Simulation summary

La5RhTe4 [C2/m, #12] by r2SCAN+rVV10 (remark: the magnetic order is undecided) => maximum atomic magnetic moment μ_max 0.03 Bohr magnetons, magnetization 0.01 T, unsigned degree of spin polarisation at E_F 0.00 %
CrNi2 [C2/m, #12] by r²SCAN => maximum atomic magnetic moment μ_max 2.54 Bohr magnetons, magnetization 0.25 T, unsigned degree of spin polarisation at E_F 17 %, ferromagnetic stabilization energy relative to the lowest competing magnetic order -240 meV per magnetic atom
VRu3 [R-3m, #166] by r²SCAN (remark: the magnetic order is undecided) => maximum atomic magnetic moment μ_max 0.57 Bohr magnetons, magnetization 0.14 T, unsigned degree of spin polarisation at E_F 7 %, ferromagnetic stabilization energy relative to the lowest competing magnetic order 0.0 meV per magnetic atom
La2CeYTi2O10 [Pm] by GGA-PBEsol (remark: the magnetic order is undecided) => maximum atomic magnetic moment μ_max 0.78 Bohr magnetons, magnetization 0.05 T, unsigned degree of spin polarisation at E_F 87 %, ferromagnetic stabilization energy relative to the lowest competing magnetic order 1 meV per magnetic atom